First-principles data

At the PBEsol ΔSCF on HSE06 geometries level, an Al atom (bonded to 3 O at 1.78 to 1.83 Å and 1 Al at 2.66 Å; 1.5 Å from the defect's centre; 4.7 Å into the amorphous Al2O3 from the interface) at an O vacancy (charge 0; 5.1 Å into the amorphous Al2O3 from the interface) in a stack of a-HfO2 on a-Al2O3 (remark: atoms' shifts narrowly missed their lab check; one small model of the interface; the frozen core made Al's shifts 12% off in test molecules) shows a change in the same atom's Al 2p binding energy on introducing the defect of -0.81 eV, an Al 2p binding-energy shift excluding final-state screening, vs. the same atom with no defect of -0.21 eV and a screening part of the defect-induced Al 2p core-level shift (same atom, with vs. without the defect) of -0.60 eV.
According to PBEsol ΔSCF on r²SCAN geometries, Al on Zn's site next to a vacancy of Zn in zinc-blende ZnS in F-43m (charge -1, atom: Al with 4 S at 2.21 to 2.30 Å, part of the defect) (remark: such values missed their lab check, which had only other elements) has a ΔEB(Al 2p) relative to Al_Zn (q = +1) of -0.88 eV.
At the HSE06 ΔSCF on r²SCAN geometries level, Al_{Si}–H_{i} in zircon-type ZrSiO4 (charge 0, atom: Al with 4 O at 1.70 to 1.80 Å, part of the defect) (remark: such values missed their lab check, which had only other elements) shows a ΔEB(Al 2p) relative to Al_Si (q = -1) of 0.82 eV.
According to HSE06 ΔSCF on r²SCAN geometries, Al_{Si}–C_{Si} in 4H-silicon carbide (4H polytype, charge -1, on the Si site with 4 C at 1.88 to 1.89 Å, atom: Al with 4 C at 1.97 to 2.01 Å, part of the defect) (remark: such values missed their lab check, which had only other elements) has a ΔEB(Al 2p) relative to Al_Si (q = -1) of 0.00 eV.
At the HSE06 ΔSCF on r²SCAN geometries level, Al_{Y}–F_{O} in cubic yttria in #206 (charge -1, on the Y site with 6 O at 2.25 to 2.33 Å, atom: Al with 3 O at 1.82 to 1.86 Å and 3 Y at 2.96 to 3.02 Å, part of the defect) (remark: such values missed their lab check, which had only other elements) shows a ΔEB(Al 2p) relative to Al_Y (q = 0) of -1.73 eV.
At the r²SCAN ΔSCF on HSE06 geometries level, an Al atom (bonded to 1 F at 1.78 Å and 4 O at 1.79 to 2.04 Å; bonded to the added F; 2.8 Å into the amorphous Al2O3 from the interface) at a regular As-As bond with added F (charge -1; 0.2 Å into the In0.5Ga0.5As from the interface) in a stack of Al2O3 on In0.5Ga0.5As(001) (As-term.) (remark: atoms' shifts narrowly missed their lab check; one small model of the interface; the alloy is an ordered stand-in; the passivant doesn't stay bonded at the defect; the frozen core made Al's shifts 12% off in test molecules) shows a ΔEB(Al 2p) referenced to the average line position inside the a-Al2O3 layer without the defect of -0.07 eV.
According to PBEsol ΔSCF on HSE06+D3(BJ) geometries, an Al atom (bonded to 4 O at 1.71 to 1.86 Å; 1.7 Å from the defect's centre; 1.9 Å into the amorphous Al2O3 from the interface) at an O dangling bond (backed by two Al) (charge -1; 1.6 Å into the amorphous Al2O3 from the interface) in a stack of a-Al2O3 on monolayer MoS2 (remark: atoms' shifts narrowly missed their lab check; one small model of the interface; the frozen core made Al's shifts 12% off in test molecules) has a change in the same atom's Al 2p binding energy on introducing the defect of -1.36 eV, an Al 2p binding-energy shift excluding final-state screening, vs. the same atom with no defect of -1.32 eV and a screening part of the defect-induced Al 2p core-level shift (same atom, with vs. without the defect) of -0.04 eV.
According to r²SCAN ΔSCF on HSE06 geometries, an Al atom (bonded to 4 O at 1.73 to 1.82 Å; 4.1 Å from the defect's centre; 4.6 Å into the amorphous Al2O3 from the interface at the Ga face (0001) of GaN) at interstitial H (charge -1; 3.3 Å into the amorphous Al2O3 from the interface at the Ga face (0001) of GaN) in a stack of Al2O3 on (0001) GaN (remark: atoms' shifts narrowly missed their lab check; one small model of the interface; the glass has partly ordered; includes a wider rearrangement of the stack; the frozen core made Al's shifts 12% off in test molecules) has a change in the same atom's Al 2p binding energy on introducing the defect of 0.06 eV.
According to HSE06 ΔSCF on r²SCAN geometries, Be_{Al}–C_{N} in wurtzite aluminum nitride (charge 0, atom: Al with 3 N at 1.87 to 1.92 Å and 1 C at 1.93 Å, 1.9 Å from the defect) (remark: such values missed their lab check, which had only other elements) has an Al 2p core-level shift relative to the perfect crystal of -0.38 eV.
According to HSE06 ΔSCF on r²SCAN geometries, Al on La's site next to Ge on La's site in hexagonal La2O3 in P-3m1 (charge -1, atom: Al with 4 O at 1.77 to 1.83 Å, part of the defect) (remark: such values missed their lab check, which had only other elements) has a ΔEB(Al 2p) relative to Al_La (q = 0) of -0.18 eV.
At the r²SCAN ΔSCF on HSE06 geometries level, an Al atom (bonded to 3 N at 1.87 to 1.89 Å and 1 S at 2.24 Å; bonded to the added S; 1.7 Å into the Al0.25Ga0.75N from the interface at the N face (000-1) of Al0.25Ga0.75N) at an N dangling bond (backed by two Ga and one Al) with S in place of the N (charge 0; 0.6 Å into the Al0.25Ga0.75N from the interface at the N face (000-1) of Al0.25Ga0.75N) in a stack of Al2O3 on Al0.25Ga0.75N(0001) (remark: atoms' shifts narrowly missed their lab check; one small model of the interface; the glass has partly ordered; the frozen core made Al's shifts 12% off in test molecules) shows a change in the same atom's Al 2p binding energy on introducing the defect of 0.02 eV.
At the HSE06 ΔSCF level, an Al atom (bonded to 4 O at 1.76 to 1.86 Å and 1 F at 1.91 Å; bonded to the added F; 0.2 Å into the amorphous InGaZnO4 from the interface) at an O vacancy with added F (charge +1; 0.7 Å into the amorphous Al2O3 from the interface) in a stack of a-Al2O3 on a-InGaZnO4 (remark: atoms' shifts narrowly missed their lab check; one small model of the interface; includes a wider rearrangement of the stack; the frozen core made Al's shifts 12% off in test molecules) shows a change in the same atom's Al 2p binding energy on introducing the defect of 0.62 eV.
According to HSE06 ΔSCF on r²SCAN geometries, Re on Al's site in alpha-Al2O3 in R-3c (charge +4, atom: Al with 6 O at 1.76 to 2.20 Å, 2.9 Å from the defect) (remark: such values missed their lab check, which had only other elements) has an Al 2p core-level shift relative to the perfect crystal of 2.11 eV.
According to HSE06 ΔSCF, an Al atom (bonded to 2 O at 1.74 to 1.78 Å and 1 C at 1.90 Å; 2.9 Å from the defect's centre; 0.4 Å into the amorphous Al2O3 from the interface at the C face (000-1) of 4H-SiC) at an O vacancy (charge +2; 1.8 Å into the amorphous Al2O3 from the interface at the C face (000-1) of 4H-SiC) in a stack of Al2O3 layer on the 4H-SiC(0001) surface (remark: atoms' shifts narrowly missed their lab check; one small model of the interface; includes a wider rearrangement of the stack; atoms move off their sites; the frozen core made Al's shifts 12% off in test molecules) has a change in the same atom's Al 2p binding energy on introducing the defect of 0.96 eV.
At the r²SCAN ΔSCF on HSE06+D3(BJ) geometries level, an Al atom (bonded to 5 O at 1.83 to 1.99 Å; 1.8 Å from the defect's centre; 2.2 Å into the amorphous Al2O3 from the interface) at an O dangling bond (backed by one Al) (charge -1; 1.4 Å into the amorphous Al2O3 from the interface) in a stack of a-Al2O3 on monolayer WSe2 (remark: atoms' shifts narrowly missed their lab check; one small model of the interface; includes a wider rearrangement of the stack; a bond of the stack has broken; the frozen core made Al's shifts 12% off in test molecules) shows a change in the same atom's Al 2p binding energy on introducing the defect of 0.14 eV.
At the r²SCAN ΔSCF on HSE06 geometries level, an Al atom (bonded to 3 O at 1.72 to 1.80 Å and 1 Al at 2.75 Å; 1.6 Å from the defect's centre; 0.4 Å into the amorphous Al2O3 from the interface) at an O vacancy (charge 0; 1.2 Å into the amorphous Al2O3 from the interface) in a stack of a-Al2O3 on a-In3GaZn2O8 (remark: atoms' shifts narrowly missed their lab check; one small model of the interface; the frozen core made Al's shifts 12% off in test molecules) shows a ΔEB(Al 2p) referenced to the average line position inside the a-Al2O3 layer without the defect of -1.16 eV.
At the r²SCAN ΔSCF level, Al_{B}–N_{B} in hexagonal boron nitride (at the measured lattice, charge +2, atom: Al with 4 N at 1.74 to 1.99 Å, part of the defect) (remark: such values missed their lab check, which had only other elements) shows a ΔEB(Al 2p) relative to Al_B (q = 0) of 2.54 eV, an initial-state contribution to the Al 2p core-level shift relative to substitutional Al on the B site in charge state 0 of 2.58 eV and an Al 2p XPS shift due to final-state effects (referenced to aluminum substituting for boron in the 0 charge state) of -0.04 eV.
At the r²SCAN ΔSCF level, Al on Ge's site next to P on Ge's site in α-quartz GeO2 in P3121 (charge 0, atom: Al with 4 O at 1.72 to 1.81 Å, part of the defect) (remark: such values missed their lab check, which had only other elements) shows a ΔEB(Al 2p) relative to Al_Ge (q = -1) of 1.08 eV, an initial-state contribution to the Al 2p core-level shift relative to substitutional Al on the Ge site in charge state -1 of 1.02 eV and an Al 2p XPS shift due to final-state effects (referenced to aluminum substituting for germanium in the -1 charge state) of 0.06 eV.
At the r²SCAN ΔSCF level, O on As's site next to a vacancy of Al in zinc-blende AlAs in F-43m (charge -2, atom: Al with 1 O at 1.91 Å and 3 As at 2.48 to 2.52 Å, 1.9 Å from the defect) (remark: such values missed their lab check, which had only other elements; one k-point can split like atoms by about 0.3 eV) shows an Al 2p core-level shift relative to the perfect crystal of 0.49 eV, an Al 2p initial-state CLS vs. defect-free bulk of 0.33 eV and a final-state contribution to the Al 2p core-level shift relative to the perfect crystal of 0.16 eV.
At the r²SCAN ΔSCF level, Al_{Ga}–Sn_{Ga} in β-gallium(III) oxide (charge +1, on the Ga site with 6 O at 1.94 to 2.07 Å, atom: Al with 6 O at 1.86 to 2.05 Å, part of the defect) (remark: such values missed their lab check, which had only other elements) shows a ΔEB(Al 2p) relative to Al_Ga (q = 0) of 0.47 eV, an initial-state contribution to the Al 2p core-level shift relative to substitutional Al on the Ga site in charge state 0 of 0.47 eV and an Al 2p XPS shift due to final-state effects (referenced to aluminum substituting for gallium in the 0 charge state) of 0.00 eV.
According to PBEsol ΔSCF on r²SCAN geometries, an Al atom (bonded to 4 O at 1.73 to 1.81 Å; 3.4 Å into the amorphous Al2O3 from the electrode's outer plane) in a stack of amorphous Al2O3 sandwiched between TaN(001) electrodes (remark: atoms' shifts narrowly missed their lab check; one small model of the interface; the stack has a lower, rebuilt form; the shift's zero is unsure by a few tenths of an eV; the frozen core made Al's shifts 12% off in test molecules) has an Al 2p binding energy shift relative to the average in amorphous Al2O3 at 3 to 5.5 Å from the metal of -0.02 eV, an initial-state Al 2p binding-energy shift, referenced to the average in the a-Al2O3 at 3–5.5 Å from the metal of -0.03 eV and a total minus initial-state Al 2p core-level shift (both relative to the mean line in amorphous Al2O3 at 3 to 5.5 Å from the metal) of 0.01 eV.
According to PBEsol ΔSCF on r²SCAN geometries, Al_{Sc}–Vac_{O} in cubic scandia (charge 0, on the Sc site with 6 O at 2.12 Å, atom: Al with 5 O at 1.90 to 1.97 Å, part of the defect) (remark: such values missed their lab check, which had only other elements) has a ΔEB(Al 2p) relative to Al_Sc (q = 0) of -0.42 eV.
At the HSE06 ΔSCF level, an Al atom (bonded to 3 N at 1.81 to 1.82 Å; 2.4 Å from the defect's centre; 5.7 Å into the Al0.25Ga0.75N from the interface at the metal face (0001) of Al0.25Ga0.75N) at an N vacancy (charge +3; 5.8 Å into the Al0.25Ga0.75N from the interface at the N face (000-1) of Al0.25Ga0.75N) in a stack of Si3N4 on polar-face Al0.25Ga0.75N (remark: atoms' shifts narrowly missed their lab check; one small model of the interface; the frozen core made Al's shifts 12% off in test molecules) shows a ΔBE(Al 2p) vs. the interior average of defect-free Al0.25Ga0.75N of 1.88 eV.
According to r²SCAN ΔSCF on HSE06 geometries, an Al atom (bonded to 4 N at 1.80 to 1.91 Å; 1.8 Å from the defect's centre; 1.4 Å into the Al0.25Ga0.75N from the interface at the N face (000-1) of Al0.25Ga0.75N) at an N dangling bond (backed by two Al and one Ga) (charge -1; 1.1 Å into the Al0.25Ga0.75N from the interface at the N face (000-1) of Al0.25Ga0.75N) in a stack of SiO2 on polar-face Al0.25Ga0.75N (remark: atoms' shifts narrowly missed their lab check; one small model of the interface; the frozen core made Al's shifts 12% off in test molecules) has a change in the same atom's Al 2p binding energy on introducing the defect of -1.06 eV.
According to PBEsol ΔSCF on HSE06 geometries, an Al atom (bonded to 5 O at 1.76 to 2.08 Å; 3.6 Å from the defect's centre; 4.5 Å into the amorphous Al2O3 from the interface) at an O vacancy (charge +2; 3.5 Å into the amorphous Al2O3 from the interface) in a stack of Ge(001) with an overlayer of Al2O3 (remark: atoms' shifts narrowly missed their lab check; one small model of the interface; includes a wider rearrangement of the stack; the frozen core made Al's shifts 12% off in test molecules) has a ΔEB(Al 2p) referenced to the average line position inside the a-Al2O3 layer without the defect of 1.02 eV, a ΔE_init(Al 2p) relative to the mean binding energy inside defect-free a-Al2O3 of 1.09 eV and a core-hole relaxation contribution to the Al 2p chemical shift vs. the defect-free a-Al2O3 interior average of -0.07 eV.
According to r²SCAN ΔSCF on HSE06 geometries, an Al atom (bonded to 4 O at 1.73 to 1.85 Å; 1.9 Å from the defect's centre; 0.9 Å into the amorphous Al2O3 from the interface) at an O vacancy (charge +2; 0.1 Å into the amorphous Al2O3 from the interface) in a stack of amorphous Al2O3 film on bixbyite-phase In2O3(001) (remark: atoms' shifts narrowly missed their lab check; one small model of the interface; includes a wider rearrangement of the stack; the frozen core made Al's shifts 12% off in test molecules) has a change in the same atom's Al 2p binding energy on introducing the defect of 0.83 eV.
According to r²SCAN ΔSCF on HSE06 geometries, an Al atom (bonded to 4 O at 1.75 to 1.94 Å and 1 Al at 2.67 Å; 2.7 Å from the defect's centre; 5.3 Å into the amorphous Al2O3 from the interface) at an O vacancy (charge -2; 5.2 Å into the amorphous Al2O3 from the interface) in a stack of a-Al2O3 on a-SiO2 (remark: atoms' shifts narrowly missed their lab check; one small model of the interface; the frozen core made Al's shifts 12% off in test molecules) has a change in the same atom's Al 2p binding energy on introducing the defect of -2.16 eV.
At the r²SCAN ΔSCF on HSE06 geometries level, an Al atom (bonded to 4 O at 1.85 to 1.93 Å; 1.7 Å from the defect's centre; 4.1 Å into the amorphous Al2O3 from the interface) at an O vacancy (charge 0; 4.4 Å into the amorphous Al2O3 from the interface) in a stack of a-Al2O3/(-201) β-Ga2O3 heterostructure (remark: atoms' shifts narrowly missed their lab check; one small model of the interface; the glass has partly ordered; the frozen core made Al's shifts 12% off in test molecules) shows a ΔEB(Al 2p) referenced to the average line position inside the a-Al2O3 layer without the defect of -1.01 eV.
At the PBEsol ΔSCF on r²SCAN geometries level, Al on Hf's site next to Ti on Hf's site in monoclinic HfO2 in P21/c (charge -1, atom: Al with 6 O at 1.85 to 2.12 Å, part of the defect) (remark: such values missed their lab check, which had only other elements) shows a ΔEB(Al 2p) relative to Al_Hf (q = -1) of 0.00 eV.
According to r²SCAN ΔSCF on HSE06 geometries, an Al atom (bonded to 3 N at 1.85 to 1.86 Å; 2.0 Å from the defect's centre; 3.5 Å into the Al0.25Ga0.75N from the interface at the N face (000-1) of GaN) at an N vacancy (charge +1; 4.1 Å into the Al0.25Ga0.75N from the interface at the N face (000-1) of GaN) in a stack of commensurately strained Al0.25Ga0.75N on (0001) GaN (remark: atoms' shifts narrowly missed their lab check; one small model of the interface; the alloy is an ordered stand-in; the frozen core made Al's shifts 12% off in test molecules) has a ΔBE(Al 2p) vs. the interior average of defect-free Al0.25Ga0.75N of 0.71 eV.
At the r²SCAN ΔSCF level, Al_{Si}–Si_{Hf} in hafnon (hafnium orthosilicate) (charge -1, atom: Al with 4 O at 1.74 to 1.78 Å, part of the defect) (remark: such values missed their lab check, which had only other elements) shows a ΔEB(Al 2p) relative to Al_Si (q = -1) of 0.69 eV, an initial-state contribution to the Al 2p core-level shift relative to substitutional Al on the Si site in charge state -1 of 0.64 eV and an Al 2p XPS shift due to final-state effects (referenced to aluminum substituting for silicon in the -1 charge state) of 0.05 eV.